Simulation summary

Compound; Symmetry; Case; Theory; Typical nearest-neighbour Zr–Zr separation [Å]; Typical nearest-neighbor distance from Zr to Rh [Å]; Typical nearest-neighbour Rh–Rh separation [Å]
cubic Rh; Fm-3m, No. 225; Zr randomly substituted for Rh, c = 5.8/100 per lattice site; PBEsol; 3.47; 2.66; 2.64